Calculated properties

hexagonal Y2O2S, -1% equibiaxial strain in (11-20)
functional: PBE
strain perpendicular to the (11-20) plane: 0.822 %

InAlO3 (#155), -0.8% equibiaxial strain in (11-20)
functional: PBEsol
strain perpendicular to the (11-20) plane: 0.657 %